## β-Si3N4(0001) with 6.0 × 10^14 cm⁻² NH2 and 6.0 × 10^14 cm⁻² NH, etch step (*N)2(*NH)SiF + H2O(g) → (*N)(*NH)SiF(OH) + *NH (H2O breaking the Si-N back bond (to *N)), 1.50 nm² cell
r2SCAN+rVV10 results
product-state length of the new Si-O bond: 1.67 Å
product-state length of the new N-H bond: 1.02 Å

## clean W(110), reaction Hf(MeCp)2Me(OMe) → Hf(MeCp)2(OMe)* + Me* (Hf(MeCp)2Me(OMe) = methoxo(methyl)bis(methylcyclopentadienyl)hafnium) at a full inhibitor layer of pyridine (bound by pyridine → C5H4N* + ½ H2; 4.7 per nm²), less one molecule per cell,, 1.48 nm² cell, gas at 10 Pa
transition-state theory on optB88-vdW//r2SCAN+rVV10 results
remark: not checked against measurements; a product has no bond to the surface, and might desorb; the product can fall back, so it assumes a further step that takes 1 s; with estimated vibrations
log10 of the site-normalized net reaction rate in s⁻¹ at 150 °C, with competing channels neglected: -18.0
log10 of the site-normalized net reaction rate in s⁻¹ at 250 °C, with competing channels neglected: -16.9
log10 of the site-normalized net reaction rate in s⁻¹ at 350 °C, with competing channels neglected: -16.9

## a free-standing (110) film of 4 cation layers cut from rutile (P42/mnm) TiO2, 2×1 cell, with 2 × (O added as a peroxide) on each face per 38 Å² cell
one-shot HSE06 on r2SCAN+rVV10 orbitals and geometries results
remark: this method missed its lab check; the k-mesh can miss a band edge
ionisation potential from the bulk valence band maximum averaged over the two faces: 8.41 eV

## reaction [Co(H2O)6]³⁺ + CH2N5⁻ ⇌ [Co(CH2N5)(H2O)5]²⁺ + H2O in aqueous solution, ligand, in any protonation state: 5-aminotetrazolate
LC-ωPBE-D3(BJ)/SMD//B3LYP-D4 with no outer waters results
remark: the same calculation in ωB97M-V/SMD missed its lab check; the method's mean absolute error on like measurements is 8.8 log units; a ligand is largely a radical, so the oxidation state is only formal
log10 of the complex formation constant at 25 °C: 26.8